DFT results

1. hydroxylated α-Al2O3(0001), with 5.1 terminal OH and 5.1 bridging OH per nm², recoil ejection of OH from the surface, kick along the outward normal to the group OH as a whole, which has 1 O-Al bond to the surface and whose O lies 0.61 Å below the highest atom, 1.37 nm² cell at 0 K, one trajectory after a recoil of 6.835 eV: r2SCAN molecular dynamics largest substrate-atom displacement u_max at the instant the emitted OH gets clear 0.36 Å